DFT results

According to RPBE//rev-vdW-DF2, the surface dissociation step C2H4(ad) → 2 CH2(ad) on molybdenum(111) has an activation barrier from the adsorbed reactant of 1.07 eV and an energy of the transition state relative to the gas-phase reactant of 0.27 eV.
At the r2SCAN+rVV10//rev-vdW-DF2 level, the reaction Ru(EtCp)(dmpd)* → Ru(EtCp)* + dmpd* on Ru(0001) precovered with 10.1 H per nm² (1.59 nm² cell, dmpd: 2,4-dimethylpentadienyl) (remark: the same calculation in rev-vdW-DF2 missed its lab check on clean surfaces' barriers; the search may have missed a lower arrangement of the layer; only an estimate, as no saddle converged; further bonds break past the saddle) shows an activation barrier from the adsorbed reactant of 0.63 eV.
At the RPBE//rev-vdW-DF2 level, the reaction Rh(hfac)* → Rh(CF3C(O)CC(CF3)O)* + H* on Rh(211) (hfac: hexafluoroacetylacetonate) shows an activation barrier from the adsorbed reactant of 1.55 eV.